Relaxed structures from a DFT study of the reaction N-H* + N-Ta(NMe2)4* → (N)2Ta(NMe2)3* + HNMe2 (later ligand exchange; following N-H* + Ta(NMe2)5 → N-Ta(NMe2)4* + HNMe2; the grafted Ta is bonded to one NH of the surface) on β-Si3N4(0001) with 6.0 NH2 and 6.0 NH per nm²

They can include metastable forms, forms that only their symmetry keeps from distorting, and reference structures, such as a clean host or a free molecule. Many lattices were held, and may come from another functional. Learned potentials proposed many of the starting structures, and made any amorphous part.

A slab (8 C, 68 H, 73 N, 45 Si and 1 Ta atoms), relaxed in r2SCAN+rVV10 with the first 60 atoms held:
195
Lattice="13.1581 0 0 -6.5791 11.3953 0 0 0 27.5" pbc="T T F"
H 10.907 0.976 6
H 6.859 1.361 6
H 1.971 1.461 6
H 4.328 4.775 6
H 0.28 5.159 6
H 8.55 5.26 6
H -2.251 8.573 6
H 6.859 8.958 6
H 1.971 9.058 6
H 4.546 1.866 6.36
H -0.657 2.727 6.36
H 9.268 3.005 6.359
H -2.033 5.664 6.36
H 5.922 6.525 6.36
H 2.69 6.803 6.359
H 4.546 9.463 6.36
H -0.657 10.323 6.36
H -3.89 10.602 6.359
N 8.772 0 7.197
Si 10.487 0.212 7.197
Si 7.731 1.378 7.197
Si 1.52 2.207 7.197
N -0.203 2.392 7.197
N 4.609 2.426 7.197
N 8.752 2.779 7.197
N 2.193 3.798 7.197
Si 3.908 4.011 7.197
Si 1.152 5.177 7.197
Si 8.099 6.006 7.197
N -1.97 6.225 7.197
N 6.376 6.19 7.197
N 2.173 6.577 7.197
N -4.386 7.597 7.197
Si -2.672 7.809 7.197
Si 7.731 8.975 7.197
Si 1.52 9.804 7.197
N -0.203 9.989 7.197
N 4.609 10.023 7.197
N -4.406 10.375 7.197
N 4.386 0 8.649
N 10.985 1.02 8.649
N 1.97 1.372 8.649
N 6.782 1.406 8.649
Si 5.059 1.591 8.649
Si -1.152 2.42 8.649
Si 9.251 3.586 8.649
N -2.193 3.798 8.649
N 4.406 4.818 8.649
N 0.203 5.205 8.649
N 8.549 5.171 8.649
Si -1.52 5.39 8.649
Si 5.427 6.218 8.649
Si 2.672 7.384 8.649
N 4.386 7.597 8.649
N -2.173 8.617 8.649
N 1.97 8.969 8.649
N 6.782 9.003 8.649
Si 5.059 9.188 8.649
Si -1.152 10.017 8.649
Si -3.908 11.183 8.649
N 8.774 0.002 10.107
Si 10.494 0.2 10.094
Si 7.734 1.388 10.117
Si 1.508 2.218 10.097
N -0.213 2.415 10.088
N 4.628 2.417 10.104
N 8.754 2.795 10.104
N 2.198 3.805 10.13
Si 3.919 4 10.106
Si 1.159 5.191 10.104
Si 8.083 6.005 10.1
N -1.962 6.209 10.095
N 6.358 6.19 10.097
N 2.184 6.591 10.101
N 8.769 7.595 10.122
Si -2.671 7.792 10.093
Si 7.74 8.987 10.099
Si 1.512 9.809 10.096
N -0.215 9.991 10.077
N 4.616 10.006 10.097
N -4.405 10.395 10.096
N 11.029 1.005 11.527
Si -1.156 2.423 11.549
N -2.186 8.612 11.534
Si -1.19 10.02 11.507
N 4.373 0.018 11.639
N 1.951 1.393 11.556
N 6.804 1.41 11.589
Si 5.091 1.598 11.575
Si 9.226 3.598 11.577
N 4.414 4.803 11.563
N 0.217 5.224 11.562
N 8.531 5.181 11.556
Si -1.507 5.385 11.56
Si 5.418 6.208 11.561
Si 2.666 7.402 11.565
N 1.961 8.973 11.554
N 6.8 9.013 11.554
Si 5.083 9.181 11.556
Si -3.921 11.216 11.553
N 10.952 3.799 11.661
N 4.387 7.598 11.659
N -0.152 2.439 12.932
N 6.427 6.226 12.941
N -2.011 6.266 12.935
N -0.175 10.028 12.852
N 4.616 10.06 12.949
N -4.412 10.342 12.939
Si 10.517 0.239 12.983
Si 1.54 2.232 13.015
N 4.608 2.463 12.976
N 8.703 2.75 12.983
Si 3.915 4.032 13.033
Si 1.148 5.183 13.029
Si 8.122 6.024 13.011
N 2.15 6.575 12.973
Si -2.677 7.838 13.001
Si 7.728 8.972 13.016
Si 1.515 9.856 12.973
N 2.261 11.392 13.006
Si 7.753 1.319 13.072
N 2.205 3.819 13.181
N -4.38 7.615 13.172
H 9.482 2.699 13.644
H -0.498 3.114 13.615
H -2.442 5.64 13.619
H 6.079 6.891 13.631
H -3.652 10.298 13.619
H -0.54 10.653 13.565
H 4.189 1.84 13.667
H 2.901 6.528 13.664
H 4.254 9.437 13.666
N 10.879 1.183 14.376
N 2.094 1.396 14.426
N 4.334 4.958 14.434
N 0.142 5.092 14.435
N 8.706 5.217 14.42
N -2.217 8.742 14.407
N 6.747 8.907 14.445
H -1.221 8.864 14.547
H 1.767 0.447 14.551
N 7.095 0.935 14.631
H 11.844 1.397 14.582
H 8.386 4.271 14.58
H 5.32 5.124 14.586
H -0.53 5.837 14.565
N 1.715 9.365 14.622
H 6.141 9.7 14.607
H 1.448 8.397 14.795
H 6.332 1.519 14.959
H 4.695 0.119 15.233
H 10.335 0.964 15.203
H 2.01 1.931 15.281
H 3.89 4.628 15.282
H 0.642 4.892 15.292
H 8.646 5.776 15.261
H -2.652 8.407 15.258
H 7.276 8.68 15.279
H 4.075 9.892 15.89
Ta 1.091 10.733 16.012
H 7.925 2.732 16.096
C 4.713 0.353 16.298
H 4.466 1.424 16.413
H 6.683 4.899 16.579
H 5.769 3.375 16.684
H 1.544 7.185 16.679
H 4.901 11.211 16.748
C 4.063 10.502 16.793
H -2.691 11.184 16.768
N 5.985 0.025 16.903
H -0.8 7.608 16.904
N 2.796 11.212 16.922
N 7.812 3.13 17.026
C 6.609 3.93 17.108
H 9.089 4.854 17.09
H 2.717 8.438 17.09
N 0.701 9.075 17.135
H 9.891 3.278 17.16
C 1.724 8.062 17.328
H -1.384 9.23 17.331
C 9 3.825 17.476
C -0.582 8.512 17.5
H 4.234 9.849 17.663
C 9.332 0.537 18.189
H 8.469 1.207 18.227
H 6.38 4.147 18.158
C 5.914 0.159 18.346
H 10.231 1.159 18.299
H 1.726 7.698 18.367
H 5.846 1.219 18.636
H 9.006 3.886 18.572
H -0.596 8.203 18.557
H -1.549 11.038 18.756
H 0.216 11.125 18.827
H 2.725 11.232 19.039

A slab (8 C, 68 H, 73 N, 45 Si and 1 Ta atoms), relaxed in r2SCAN+rVV10 with the first 60 atoms held:
195
Lattice="13.1581 0 0 -6.5791 11.3953 0 0 0 27.5" pbc="T T F"
H 10.907 0.976 6
H 6.859 1.361 6
H 1.971 1.461 6
H 4.328 4.775 6
H 0.28 5.159 6
H 8.55 5.26 6
H -2.251 8.573 6
H 6.859 8.958 6
H 1.971 9.058 6
H 4.546 1.866 6.36
H -0.657 2.727 6.36
H 9.268 3.005 6.359
H -2.033 5.664 6.36
H 5.922 6.525 6.36
H 2.69 6.803 6.359
H 4.546 9.463 6.36
H -0.657 10.323 6.36
H -3.89 10.602 6.359
N 8.772 0 7.197
Si 10.487 0.212 7.197
Si 7.731 1.378 7.197
Si 1.52 2.207 7.197
N -0.203 2.392 7.197
N 4.609 2.426 7.197
N 8.752 2.779 7.197
N 2.193 3.798 7.197
Si 3.908 4.011 7.197
Si 1.152 5.177 7.197
Si 8.099 6.006 7.197
N -1.97 6.225 7.197
N 6.376 6.19 7.197
N 2.173 6.577 7.197
N -4.386 7.597 7.197
Si -2.672 7.809 7.197
Si 7.731 8.975 7.197
Si 1.52 9.804 7.197
N -0.203 9.989 7.197
N 4.609 10.023 7.197
N -4.406 10.375 7.197
N 4.386 0 8.649
N 10.985 1.02 8.649
N 1.97 1.372 8.649
N 6.782 1.406 8.649
Si 5.059 1.591 8.649
Si -1.152 2.42 8.649
Si 9.251 3.586 8.649
N -2.193 3.798 8.649
N 4.406 4.818 8.649
N 0.203 5.205 8.649
N 8.549 5.171 8.649
Si -1.52 5.39 8.649
Si 5.427 6.218 8.649
Si 2.672 7.384 8.649
N 4.386 7.597 8.649
N -2.173 8.617 8.649
N 1.97 8.969 8.649
N 6.782 9.003 8.649
Si 5.059 9.188 8.649
Si -1.152 10.017 8.649
Si -3.908 11.183 8.649
Si 10.491 0.199 10.1
Si 7.74 1.389 10.1
Si 1.505 2.209 10.101
N -0.219 2.39 10.094
N 4.617 2.414 10.092
N 8.761 2.79 10.092
N 2.192 3.8 10.128
Si 3.912 3.998 10.099
Si 1.159 5.191 10.1
Si 8.084 6.006 10.102
N -1.964 6.211 10.092
N 6.358 6.191 10.096
N 2.18 6.596 10.1
N -4.387 7.597 10.13
Si -2.665 7.796 10.099
Si 7.738 8.988 10.1
Si 1.507 9.8 10.115
N -0.218 9.984 10.094
N 4.613 10.006 10.097
N -4.399 10.389 10.092
N 2.193 11.392 10.132
Si -3.908 11.203 11.549
N 4.388 0.001 11.635
N 10.99 0.997 11.551
N 1.951 1.376 11.553
N 6.797 1.425 11.552
Si 5.078 1.587 11.551
Si -1.164 2.403 11.555
Si 9.25 3.602 11.551
N -2.191 3.795 11.638
N 4.408 4.799 11.554
N 0.215 5.222 11.551
N 8.528 5.172 11.554
Si -1.505 5.381 11.551
Si 5.413 6.204 11.557
Si 2.662 7.403 11.567
N -2.167 8.596 11.553
N 1.941 8.974 11.59
N 6.793 9.021 11.554
Si 5.073 9.182 11.558
Si -1.166 10.004 11.552
N 4.383 7.595 11.658
N -0.162 2.414 12.938
N 4.559 2.445 12.931
N 8.766 2.725 12.931
N -2.025 6.242 12.929
N 6.418 6.217 12.94
N -0.172 10.037 12.939
N 4.553 10.049 12.939
N -4.388 10.322 12.928
Si 10.47 0.232 13.016
Si 7.727 1.373 13.013
Si 1.531 2.205 13.017
Si 3.892 4.013 13.01
Si 1.137 5.154 13.015
Si 8.114 6.004 13.018
N 2.173 6.523 12.956
Si -2.686 7.814 13.01
Si 7.736 8.968 13.006
Si 1.518 9.823 13.06
N 8.767 0.004 13.178
N 2.189 3.796 13.172
N 8.767 7.595 13.173
H 4.145 1.812 13.618
H 9.524 2.669 13.615
H -0.504 3.084 13.628
H -2.434 5.61 13.617
H 2.95 6.425 13.614
H 6.084 6.899 13.621
H -3.631 10.274 13.612
H -0.519 10.734 13.598
H 4.214 9.422 13.665
H 1.639 7.966 14.334
N 10.887 1.127 14.424
N 6.733 1.326 14.418
N 2.098 1.376 14.424
N 4.33 4.912 14.416
N 0.123 5.083 14.408
N 8.673 5.173 14.424
N -2.237 8.703 14.418
N 6.75 8.932 14.421
H 6.067 2.077 14.544
H -0.527 5.85 14.522
H -1.246 8.868 14.541
N 1.87 8.952 14.54
H 1.789 0.421 14.552
H 11.866 1.314 14.592
H 8.381 4.214 14.554
H 5.311 5.111 14.56
H 6.121 9.712 14.569
H 10.437 0.72 15.239
H 7.25 1.139 15.268
H 2.013 1.908 15.281
H 3.879 4.606 15.269
H 0.647 4.94 15.263
H 8.616 5.701 15.285
H 4.396 7.598 15.348
H -2.648 8.348 15.273
H 7.268 8.721 15.264
H -0.777 10.623 15.633
C 4.61 7.543 16.417
Ta 1.944 9.105 16.52
H 5.601 7.992 16.587
H 4.697 6.477 16.689
C -0.833 10.613 16.718
H -0.829 6.335 16.788
H 9.329 1.598 16.856
H 4.941 10.177 16.929
H 5.628 0.265 17.047
H 11.366 0.543 17.033
H -1.759 10.088 17.011
N 2.944 10.882 17.016
H 1.105 5.223 17.136
N 1.01 7.337 17.1
H -0.967 8.076 17.091
H 7.829 0.727 17.245
H 2.679 6.038 17.155
N 3.603 8.211 17.203
N 0.332 10.008 17.313
C 8.904 0.745 17.412
C -0.412 7.18 17.36
C 4.356 10.984 17.37
C 1.653 6.102 17.513
H -0.607 6.958 18.424
H 9.076 0.959 18.481
H 4.5 10.959 18.464
H 1.66 5.991 18.612
C 3.9 8.118 18.612
H 4.887 8.548 18.842
C 0.252 10.041 18.755
H 3.913 7.071 18.954
H -0.614 9.469 19.124
H 0.15 11.073 19.128
H 3.157 8.656 19.21
H 1.149 9.614 19.215

A slab (6 C, 61 H, 72 N, 45 Si and 1 Ta atoms), relaxed in r2SCAN+rVV10 with the first 60 atoms held:
185
Lattice="13.1581 0 0 -6.5791 11.3953 0 0 0 27.5" pbc="T T F"
H 10.907 0.976 6
H 6.859 1.361 6
H 1.971 1.461 6
H 4.328 4.775 6
H 0.28 5.159 6
H 8.55 5.26 6
H -2.251 8.573 6
H 6.859 8.958 6
H 1.971 9.058 6
H 4.546 1.866 6.36
H -0.657 2.727 6.36
H 9.268 3.005 6.359
H -2.033 5.664 6.36
H 5.922 6.525 6.36
H 2.69 6.803 6.359
H 4.546 9.463 6.36
H -0.657 10.323 6.36
H -3.89 10.602 6.359
N 8.772 0 7.197
Si 10.487 0.212 7.197
Si 7.731 1.378 7.197
Si 1.52 2.207 7.197
N -0.203 2.392 7.197
N 4.609 2.426 7.197
N 8.752 2.779 7.197
N 2.193 3.798 7.197
Si 3.908 4.011 7.197
Si 1.152 5.177 7.197
Si 8.099 6.006 7.197
N -1.97 6.225 7.197
N 6.376 6.19 7.197
N 2.173 6.577 7.197
N -4.386 7.597 7.197
Si -2.672 7.809 7.197
Si 7.731 8.975 7.197
Si 1.52 9.804 7.197
N -0.203 9.989 7.197
N 4.609 10.023 7.197
N -4.406 10.375 7.197
N 4.386 0 8.649
N 10.985 1.02 8.649
N 1.97 1.372 8.649
N 6.782 1.406 8.649
Si 5.059 1.591 8.649
Si -1.152 2.42 8.649
Si 9.251 3.586 8.649
N -2.193 3.798 8.649
N 4.406 4.818 8.649
N 0.203 5.205 8.649
N 8.549 5.171 8.649
Si -1.52 5.39 8.649
Si 5.427 6.218 8.649
Si 2.672 7.384 8.649
N 4.386 7.597 8.649
N -2.173 8.617 8.649
N 1.97 8.969 8.649
N 6.782 9.003 8.649
Si 5.059 9.188 8.649
Si -1.152 10.017 8.649
Si -3.908 11.183 8.649
N 8.773 0.003 10.148
Si 10.495 0.201 10.101
Si 7.736 1.393 10.109
Si 1.506 2.212 10.1
N -0.221 2.394 10.094
N 4.623 2.414 10.1
N 8.757 2.796 10.101
N 2.193 3.802 10.128
Si 3.915 3.998 10.105
Si 1.158 5.191 10.104
Si 8.085 6.01 10.099
N -1.962 6.21 10.095
N 6.36 6.187 10.093
N 2.18 6.594 10.1
N -4.388 7.598 10.121
Si -2.669 7.794 10.095
Si 7.74 8.989 10.1
Si 1.509 9.808 10.099
N -0.215 9.988 10.083
N 4.617 10.01 10.091
N -4.402 10.394 10.095
N -2.182 8.607 11.539
Si 5.078 9.17 11.542
Si -1.174 10.007 11.528
N 4.383 0.005 11.645
N 10.988 1.005 11.552
N 1.959 1.388 11.555
N 6.799 1.412 11.566
Si 5.079 1.591 11.567
Si -1.163 2.413 11.558
Si 9.237 3.61 11.563
N 4.412 4.799 11.559
N 0.218 5.224 11.56
N 8.538 5.189 11.554
Si -1.503 5.39 11.561
Si 5.42 6.2 11.556
Si 2.67 7.402 11.562
N 4.389 7.587 11.644
N 1.981 8.986 11.55
N 6.797 9.012 11.55
Si -3.915 11.207 11.555
N 10.959 3.801 11.661
N -0.143 2.44 12.927
N 6.426 6.217 12.936
N -2.013 6.267 12.936
N -0.152 9.995 12.878
N 4.567 10.039 12.91
N -4.417 10.337 12.938
Si 10.522 0.22 13.025
Si 1.55 2.229 13.015
N 4.591 2.459 12.96
N 8.703 2.757 12.953
Si 3.913 4.032 13.033
Si 1.148 5.182 13.028
Si 8.12 6.023 13.015
N 2.147 6.572 12.963
Si -2.682 7.839 13.008
Si 7.717 8.971 13.019
Si 1.534 9.797 13.008
Si 7.692 1.38 13.058
N 2.205 3.819 13.179
N -4.386 7.612 13.175
N 8.797 0.028 13.256
H 4.175 1.831 13.65
H -0.484 3.116 13.612
H -2.415 5.638 13.631
H 6.074 6.882 13.625
H -3.657 10.29 13.619
H -0.512 10.606 13.61
H 9.386 2.834 13.7
H 2.883 6.552 13.67
H 4.239 9.431 13.656
N 2.105 1.393 14.424
N 4.341 4.95 14.435
N 0.139 5.081 14.429
N 8.678 5.204 14.433
N -2.245 8.756 14.404
N 6.719 8.904 14.429
N 11.072 0.928 14.467
N 6.913 1.062 14.536
H 12.025 1.26 14.509
H 1.785 0.443 14.554
H 8.272 4.302 14.635
H 5.325 5.122 14.593
H -0.502 5.848 14.588
H -1.264 8.934 14.581
N 1.935 9.353 14.599
H 6.101 9.684 14.613
H 6.089 1.583 14.8
H 1.765 8.434 14.987
H 10.438 1.444 15.064
H 2.042 1.925 15.282
H 3.885 4.642 15.285
H 0.633 4.839 15.278
H 8.67 5.785 15.263
H -2.725 8.482 15.251
H 7.206 8.627 15.272
Ta 1.598 11.131 15.635
H 3.857 8.857 15.925
H -2.02 11.202 15.878
H 7.379 2.739 16.09
N 8.973 1.433 16.548
H 5.467 1.132 16.641
N -0.088 10.675 16.619
C 5.265 0.06 16.686
H 8.859 3.543 16.669
C 8.217 2.654 16.783
H -1.133 8.85 16.863
H 10.807 2.392 16.99
C 3.58 9.029 16.964
N 2.654 10.136 17.092
H 10.803 0.628 17.211
H 0.609 8.77 17.188
C 10.202 1.529 17.321
C -0.277 9.396 17.287
H 3.159 8.089 17.369
H 4.5 9.226 17.54
H -1.822 11.265 17.641
H 7.819 2.685 17.811
H 9.993 1.69 18.39
H -0.487 9.535 18.359
C 2.453 10.411 18.502
H 1.765 11.246 18.643
H 2.035 9.531 19.017
H 3.4 10.649 19.011

A slab (6 C, 61 H, 72 N, 45 Si and 1 Ta atoms), relaxed in r2SCAN+rVV10 with the first 60 atoms held:
185
Lattice="13.1581 0 0 -6.5791 11.3953 0 0 0 27.5" pbc="T T F"
H 10.907 0.976 6
H 6.859 1.361 6
H 1.971 1.461 6
H 4.328 4.775 6
H 0.28 5.159 6
H 8.55 5.26 6
H -2.251 8.573 6
H 6.859 8.958 6
H 1.971 9.058 6
H 4.546 1.866 6.36
H -0.657 2.727 6.36
H 9.268 3.005 6.359
H -2.033 5.664 6.36
H 5.922 6.525 6.36
H 2.69 6.803 6.359
H 4.546 9.463 6.36
H -0.657 10.323 6.36
H -3.89 10.602 6.359
N 8.772 0 7.197
Si 10.487 0.212 7.197
Si 7.731 1.378 7.197
Si 1.52 2.207 7.197
N -0.203 2.392 7.197
N 4.609 2.426 7.197
N 8.752 2.779 7.197
N 2.193 3.798 7.197
Si 3.908 4.011 7.197
Si 1.152 5.177 7.197
Si 8.099 6.006 7.197
N -1.97 6.225 7.197
N 6.376 6.19 7.197
N 2.173 6.577 7.197
N -4.386 7.597 7.197
Si -2.672 7.809 7.197
Si 7.731 8.975 7.197
Si 1.52 9.804 7.197
N -0.203 9.989 7.197
N 4.609 10.023 7.197
N -4.406 10.375 7.197
N 4.386 0 8.649
N 10.985 1.02 8.649
N 1.97 1.372 8.649
N 6.782 1.406 8.649
Si 5.059 1.591 8.649
Si -1.152 2.42 8.649
Si 9.251 3.586 8.649
N -2.193 3.798 8.649
N 4.406 4.818 8.649
N 0.203 5.205 8.649
N 8.549 5.171 8.649
Si -1.52 5.39 8.649
Si 5.427 6.218 8.649
Si 2.672 7.384 8.649
N 4.386 7.597 8.649
N -2.173 8.617 8.649
N 1.97 8.969 8.649
N 6.782 9.003 8.649
Si 5.059 9.188 8.649
Si -1.152 10.017 8.649
Si -3.908 11.183 8.649
N 8.768 0.002 10.148
Si 10.49 0.205 10.106
Si 7.737 1.395 10.1
Si 1.502 2.206 10.104
N -0.224 2.389 10.102
N 4.613 2.412 10.091
N 8.761 2.793 10.097
N 2.188 3.798 10.128
Si 3.907 3.997 10.099
Si 1.156 5.19 10.105
Si 8.085 6.005 10.101
N -1.96 6.211 10.095
N 6.36 6.183 10.094
N 2.176 6.594 10.099
N -4.382 7.593 10.123
Si -2.663 7.796 10.101
Si 7.746 8.984 10.093
Si 1.504 9.805 10.103
N -0.22 9.987 10.098
N 4.616 10.016 10.08
N -4.397 10.39 10.094
N 6.789 1.426 11.549
N 6.798 8.998 11.535
Si 5.082 9.166 11.517
N 10.969 1.015 11.565
N 1.944 1.378 11.561
Si 5.063 1.586 11.552
Si -1.168 2.408 11.566
Si 9.251 3.606 11.557
N 4.398 4.8 11.554
N 0.214 5.223 11.561
N 8.53 5.174 11.555
Si -1.504 5.391 11.56
Si 5.412 6.197 11.554
Si 2.665 7.401 11.563
N 4.385 7.587 11.636
N -2.172 8.599 11.557
N 1.961 8.981 11.557
Si -1.161 9.998 11.564
Si -3.916 11.2 11.559
N -2.191 3.803 11.653
N -2.193 11.39 11.653
N 4.52 2.45 12.92
N 8.759 2.725 12.94
N 6.415 6.206 12.936
N -2.02 6.258 12.939
N 4.582 10.047 12.865
N -4.419 10.324 12.935
Si 10.501 0.214 13.031
Si 7.697 1.389 13.019
Si 1.516 2.208 13.028
N -0.186 2.378 12.964
Si 3.872 4.028 13.014
Si 1.13 5.18 13.033
Si 8.111 6.008 13.015
N 2.153 6.555 12.959
Si -2.693 7.826 13.019
Si 7.712 8.96 13.004
Si 1.544 9.796 13.028
N -0.153 9.988 12.953
N 8.756 0.018 13.241
N 2.167 3.806 13.18
N 8.761 7.598 13.172
H 4.082 1.815 13.591
H 9.491 2.698 13.648
H -2.423 5.623 13.629
H 6.071 6.881 13.62
H 4.296 9.419 13.61
H -3.665 10.27 13.622
H -0.478 10.683 13.631
H -0.543 3.012 13.679
H 2.9 6.515 13.654
N 6.649 1.322 14.373
N 2.103 1.383 14.429
H 5.923 2.026 14.403
N 4.323 4.924 14.423
N 0.129 5.103 14.439
N 8.677 5.178 14.42
N -2.274 8.74 14.423
N 6.711 8.883 14.41
N 2.195 9.258 14.521
H 1.79 0.431 14.566
N 10.758 0.71 14.639
H 8.354 4.23 14.557
H 5.309 5.108 14.555
H -0.514 5.867 14.594
H -1.302 8.976 14.562
H 6.068 9.642 14.6
H 11.721 0.88 14.907
H 2.026 8.32 14.86
H 7.17 1.276 15.243
H 7.221 8.629 15.247
H 2.045 1.917 15.286
H 3.894 4.593 15.278
H 0.625 4.863 15.288
H 8.623 5.71 15.279
H -2.708 8.43 15.282
Ta 2.812 10.828 15.695
H 0.332 8.729 15.935
H 10.133 2.442 15.999
H 8.585 3.201 16.453
H 6.479 10.823 16.547
N 8.644 1.096 16.651
C 9.299 2.398 16.698
H 5.502 8.385 16.687
N 4.439 10.213 16.684
H 3.751 8.237 16.881
H 11.902 0.712 16.96
C 0.654 8.821 16.971
C 4.616 8.848 17.145
N 1.724 9.785 17.115
C 5.549 11.048 17.097
H 6.809 2.017 17.16
H 0.954 7.818 17.33
H 6.869 0.263 17.431
C 7.452 1.181 17.483
H -0.224 9.112 17.574
H 9.669 2.61 17.714
H 4.749 8.812 18.237
H 5.76 10.892 18.166
H 7.714 1.381 18.533
C 2.01 9.931 18.53
H 2.799 10.667 18.696
H 2.332 8.972 18.968
H 1.12 10.247 19.095

A slab (6 C, 61 H, 72 N, 45 Si and 1 Ta atoms), relaxed in r2SCAN+rVV10 with the first 60 atoms held:
185
Lattice="13.1581 0 0 -6.5791 11.3953 0 0 0 27.5" pbc="T T F"
H 10.907 0.976 6
H 6.859 1.361 6
H 1.971 1.461 6
H 4.328 4.775 6
H 0.28 5.159 6
H 8.55 5.26 6
H -2.251 8.573 6
H 6.859 8.958 6
H 1.971 9.058 6
H 4.546 1.866 6.36
H -0.657 2.727 6.36
H 9.268 3.005 6.359
H -2.033 5.664 6.36
H 5.922 6.525 6.36
H 2.69 6.803 6.359
H 4.546 9.463 6.36
H -0.657 10.323 6.36
H -3.89 10.602 6.359
N 8.772 0 7.197
Si 10.487 0.212 7.197
Si 7.731 1.378 7.197
Si 1.52 2.207 7.197
N -0.203 2.392 7.197
N 4.609 2.426 7.197
N 8.752 2.779 7.197
N 2.193 3.798 7.197
Si 3.908 4.011 7.197
Si 1.152 5.177 7.197
Si 8.099 6.006 7.197
N -1.97 6.225 7.197
N 6.376 6.19 7.197
N 2.173 6.577 7.197
N -4.386 7.597 7.197
Si -2.672 7.809 7.197
Si 7.731 8.975 7.197
Si 1.52 9.804 7.197
N -0.203 9.989 7.197
N 4.609 10.023 7.197
N -4.406 10.375 7.197
N 4.386 0 8.649
N 10.985 1.02 8.649
N 1.97 1.372 8.649
N 6.782 1.406 8.649
Si 5.059 1.591 8.649
Si -1.152 2.42 8.649
Si 9.251 3.586 8.649
N -2.193 3.798 8.649
N 4.406 4.818 8.649
N 0.203 5.205 8.649
N 8.549 5.171 8.649
Si -1.52 5.39 8.649
Si 5.427 6.218 8.649
Si 2.672 7.384 8.649
N 4.386 7.597 8.649
N -2.173 8.617 8.649
N 1.97 8.969 8.649
N 6.782 9.003 8.649
Si 5.059 9.188 8.649
Si -1.152 10.017 8.649
Si -3.908 11.183 8.649
N 8.774 0.003 10.128
Si 10.495 0.199 10.094
Si 7.74 1.39 10.091
Si 1.507 2.214 10.101
N -0.217 2.403 10.095
N 4.612 2.413 10.093
N 8.756 2.796 10.102
N 2.191 3.803 10.125
Si 3.91 4 10.102
Si 1.156 5.192 10.106
Si 8.082 6.005 10.101
N -1.961 6.209 10.097
N 6.358 6.184 10.095
N 2.173 6.599 10.103
N 8.771 7.592 10.12
Si -2.669 7.793 10.098
Si 7.741 8.983 10.096
Si 1.514 9.804 10.108
N -0.216 9.987 10.098
N 4.617 10.009 10.087
N -4.402 10.39 10.095
N 10.996 1.015 11.53
N 6.782 1.405 11.534
N 6.797 9 11.542
Si 5.078 9.165 11.535
Si -1.174 9.999 11.545
N 1.954 1.387 11.556
Si 5.061 1.588 11.555
Si -1.159 2.413 11.559
Si 9.237 3.607 11.57
N 4.403 4.798 11.557
N 0.215 5.213 11.561
N 8.53 5.181 11.559
Si -1.504 5.383 11.561
Si 5.411 6.198 11.557
Si 2.659 7.408 11.57
N 4.382 7.586 11.644
N -2.193 8.604 11.552
N 1.982 8.997 11.568
Si -3.923 11.204 11.555
N 10.957 3.797 11.664
N -2.202 11.393 11.652
N 4.58 2.457 12.945
N 6.414 6.206 12.938
N -2.011 6.257 12.939
N -0.155 9.968 12.912
N 4.599 10.049 12.898
N -4.43 10.33 12.935
Si 10.533 0.225 12.99
Si 7.715 1.366 12.973
Si 1.53 2.214 13.024
N -0.17 2.38 12.951
N 8.702 2.754 12.967
Si 3.898 4.028 13.027
Si 1.138 5.174 13.034
Si 8.107 6.01 13.022
N 2.13 6.571 12.966
Si -2.698 7.816 13.01
Si 7.705 8.961 13.015
Si 1.539 9.81 13.047
N 8.798 0.03 13.112
N 2.19 3.806 13.174
N 8.759 7.605 13.171
H 4.177 1.838 13.648
H -2.424 5.626 13.628
H 6.06 6.867 13.63
H 9.452 2.675 13.659
H -0.54 2.993 13.678
H 2.844 6.583 13.694
H 4.262 9.456 13.652
H -3.713 10.362 13.656
H -0.69 10.069 13.764
N 2.103 1.388 14.436
N 4.329 4.929 14.435
N 0.138 5.068 14.439
N 8.685 5.205 14.431
N 6.711 8.882 14.424
H 6.046 0.605 14.457
N 10.708 0.879 14.533
N 6.895 1.157 14.507
N -2.219 8.671 14.45
H 1.704 0.474 14.612
H 8.41 4.249 14.607
H 5.312 5.106 14.595
H -0.526 5.813 14.6
N 2.026 9.485 14.639
H 6.063 9.635 14.608
H -1.283 8.47 14.784
H 11.646 1.024 14.884
H 6.657 2.022 14.98
H 1.771 8.638 15.132
H -2.866 8.536 15.218
H 2.061 1.956 15.274
H 3.87 4.625 15.284
H 0.635 4.831 15.288
H 8.687 5.755 15.279
H 7.179 8.586 15.27
Ta 2.49 11.368 15.565
H -0.308 10.061 15.782
H 10.778 2.702 15.895
N 8.929 1.855 16.464
H 9.608 3.862 16.533
H 6.068 10.734 16.526
C 9.989 2.834 16.635
H 4.511 8.507 16.577
N 3.946 10.549 16.701
H 7.396 3.28 16.79
C -0.063 10.105 16.842
H 11.772 0.835 16.914
H 2.847 8.81 17.112
N 1.208 10.748 17.051
C 5.203 11.152 17.076
H 6.97 1.594 17.189
C 7.777 2.326 17.206
H -0.078 9.069 17.235
C 3.871 9.182 17.173
H -0.883 10.644 17.35
H 10.436 2.771 17.643
H 5.404 10.987 18.146
H 4.198 9.107 18.222
H 8.024 2.537 18.26
C 1.471 10.88 18.466
H 8.983 0.024 18.632
H 7.24 0.025 18.982
H 1.552 9.894 18.954
